Calculated properties

Crystal, Case, Functional, Remark, Result
clean ruthenium (0001) surface, "reaction SiMe2Cl2 → SiC2H6* + Cl* + Cl* (SiMe2Cl2 = dichlorodimethylsilane), supercell area of 1.01 nm²", optB88-vdW//r²SCAN+rVV10, r2SCAN+rVV10 missed its lab check on barriers, ΔE‡ (from the adsorbed state) 0.51 eV; ΔE_TS (vs. separated reactants) -0.21 eV
amorphous SiO2 with 4.1 OH/nm², "reaction O-H* + BuCN → O-(BuCN·H)* (BuCN = pentanenitrile), supercell area of 1.45 nm²", rev-vdW-DF2//r²SCAN+rVV10, r2SCAN+rVV10 missed its lab check on barriers; a lower path may exist; one patch of a glass that a learned potential made; the slab has a lower form, ΔE‡ (from the adsorbed state) 1.73 eV; ΔE_TS (vs. separated reactants) 0.54 eV
hydroxylated m-HfO2(001) with 7.6 bridging OH groups per nm², "reaction O-H* + O-Hf(NMe2)3* → (O)2Hf(NMe2)2* + HNMe2 (later ligand exchange; following O-H* + Hf(NMe2)4 → O-Hf(NMe2)3* + HNMe2; the grafted Hf is bonded to two O and one OH of the surface), surface supercell of 1.06 nm²", rev-vdW-DF2//r²SCAN+rVV10, r2SCAN+rVV10 missed its lab check on barriers, activation barrier 0.44 eV; barrier for the back reaction of the adsorbed products 1.15 eV; overall kinetic barrier for reaction and desorption (largest cumulative climb between any state and a later one) 1.13 eV
Si(110) surface with each topmost Si atom bonded to one H atom, "etch step (*Si)SiF3 + HF(g) → *SiH + SiF4(g) (HF breaking the last Si-Si back bond; once the site has reacted with 2 HF), in-plane cell area of 1.25 nm²", HSE06-D3(BJ)//r²SCAN+rVV10 with a ωB97M-V cluster correction, r2SCAN+rVV10 missed its lab check on barriers, intrinsic activation barrier (referenced to the adsorbed reactants) 1.78 eV; transition state energy E_TS referenced to the free reactants 1.60 eV
H-covered Si(001)-2×1, "reaction SiHCl3(g) + H* → SiHCl2* + HCl(g) (exchange with a surface group; the two bonds swap partners) at a surface Ge atom next to Si, 2.36 nm² cell", RPBE//r²SCAN+rVV10, not checked against measurements, transition-state energy relative to the adsorbed state 2.21 eV; relative energy of the transition state (zero = separated reactants) 2.45 eV; barrier for the back reaction of the adsorbed products 1.31 eV; overall kinetic barrier for reaction and desorption (largest cumulative climb between any state and a later one) 2.45 eV
"NH2/NH-terminated β-Si3N4(0001) (6.0 NH2/nm², 6.0 NH/nm²)", "etch step (*N)2SiF2 + COF2(g) → (*N)SiF3 + *N(COF) (COF2 breaking the Si-N back bond; once the site has reacted with 1 HF; the site also has a dative bond to *NH2), in-plane cell area of 1.50 nm²", rev-vdW-DF2//r²SCAN+rVV10, r2SCAN+rVV10 missed its lab check on barriers, intrinsic activation barrier (referenced to the adsorbed reactants) 1.14 eV; transition state energy E_TS referenced to the free reactants 0.74 eV; ΔE‡_rev 0.69 eV
clean Ge(001)-(2×1), "reaction SiH3Cl(g) → SiH3* + Cl* (dissociative adsorption; the two halves go to facing atoms of two dimer rows) at whichever two nearby dimer atoms give the lowest path (bare Ge and bare Ge), surface supercell of 2.56 nm²", r²SCAN+rVV10, this method missed its lab check on barriers; no saddle was found; the barrier from the intact adsorbed state is unknown, E_a from the start of the path 0.00 eV
"AlN(0001), with NH2 on three in four of the top Al atoms and NH3 on the rest, carrying the product of N-H* + Mo(NtBu)2(NMe2)2 → N-Mo(NtBu)2(NMe2)* + HNMe2", "reaction Mo(NtBu)2(NMe2)* + H2 → MoH(NtBu)2* + HNMe2, supercell area of 1.00 nm²", rev-vdW-DF2//r²SCAN+rVV10, not checked against measurements; the adsorbed and transition states count from slightly different forms of the surface; the polar slab has an unscreened field; the precursor's own reaction is doubtful; the reference surface relaxed to a lower form, ΔE‡ (from the adsorbed state) 1.72 eV
clean copper (111) surface, "reaction SiMe3(NHSiMe3) → C6H18NSi2* + H* (by C-H scission; SiMe3(NHSiMe3) = hexamethyldisilazane), supercell area of 0.88 nm²", rev-vdW-DF2//r²SCAN+rVV10, r2SCAN+rVV10 missed its lab check on barriers; crowded by its periodic images, ΔE‡ (from the adsorbed state) 1.38 eV; ΔE_TS (vs. separated reactants) 0.75 eV
bare W(110), "reaction [C2H5S]* + MoCl5 → Cl* + [C2H5S]MoCl4 at a full inhibitor layer of ethanethiol (bound by EtSH → C2H5S* + ½ H2; 6.1 per nm²), 1.48 nm² cell", rev-vdW-DF2//r²SCAN+rVV10, "not checked against measurements; the adsorbed precursor is ionized, so this holds only at about one per cell", ΔE‡ (from the adsorbed state) 2.20 eV
clean (100) surface of TiN, "reaction C6H9* + H2 → hexyne + H* at a full inhibitor layer of 3-hexyne (bound by hexyne → C6H9* + ½ H2; 2.8 per nm²), supercell area of 1.78 nm²", rev-vdW-DF2//r²SCAN+rVV10, r2SCAN+rVV10 missed its lab check on layers' densities and losses, ΔE‡ (from the adsorbed state) 0.65 eV; ΔE_TS (vs. separated reactants) 0.49 eV; reaction energy from the separated reactants to the adsorbed products 0.03 eV; reaction energy from the separated reactants to the separated products 0.64 eV; energy of desorption of the volatile product 0.61 eV
"hydroxylated hexagonal La2O3(0001), with 10.0 OH per nm²", "reaction O-H* + HfCl4 → O-HfCl3* + HCl (first ligand exchange), 1.20 nm² cell", RPBE//r²SCAN+rVV10, r2SCAN+rVV10 missed its lab check on barriers; a higher saddle may lie on the way; a lower path may exist; other bonds change too; the saddle may be that of another motion, transition-state energy relative to the adsorbed state 1.16 eV; relative energy of the transition state (zero = separated reactants) -0.67 eV; reverse activation barrier with an intermediate as starting state 1.28 eV
amorphous TiSi2O6, "reaction Ti-O + H2O → Ti-OH + H-O of one molecule with one Ti-O bond, at one 1.79 Å bond picked as typical, with the attacked Ti bonded to 4 O, and the leaving O to 1 Si and 1 Ti at an angle of 165° to the bond", r²SCAN on r²SCAN+rVV10 geometries, "barely checked against measurements; a learned potential made the glass; other bonds change too; probably about 0.2 eV too low, to judge by coupled cluster on molecules; the search is unsure in glasses with a metal; the attacked bond doesn't fully break", transition-state energy above the molecule's lowest state beside the bond 1.28 eV